Calculated properties

## native oxide of Co metal (wurtzite CoO(0001) model, 5.7 bridging OH groups per nm²), reaction [C2H3O2]* + MoO2Cl2 → Cl* + [C2H3O2]MoO2Cl* at a full inhibitor layer of acetic acid (bound by AcOH + OH* → C2H3O2* + H2O; 5.7 per nm²), 1.40 nm² slab cell, gas phase at 10 Pa
transition-state theory on rev-vdW-DF2//r2SCAN+rVV10 results
remark: not checked against measurements; from a constrained structure, not a true saddle; in the adsorbed product the ligand only bridges to the surface; its electronic state is in doubt; the product can fall back, so it assumes a further step that takes 1 s; this method nearly closes the oxide's gap; with estimated vibrations
log10(r_net / s⁻¹) per site at 250 °C, competing reactions neglected: -8.5
log10(r_net / s⁻¹) per site at 400 °C, competing reactions neglected: -9.5
log10(r_net / s⁻¹) per site at 550 °C, competing reactions neglected: -10.1